DFT results

4H-silicon carbide, (10-10) slab, 10.7 Å film, hydrogen-capped by HSE06 -> electron affinity 2.06 eV
monoclinic TiZrN2Cl2 (P2/m, no. 10), sheet, 1 layer by HSEsol -> electron affinity 5.29 eV